{"compound": "Zr2Ru5Si3", "space_group": "Cmc21", "system": "(010) surface", "method": "DFT-r2SCAN", "surface energy [J/m2]": 2.36}
{"compound": "baddeleyite-type scandium oxide fluoride(111)", "method": "DFT-r2SCAN", "surface energy [J/m2]": 0.95}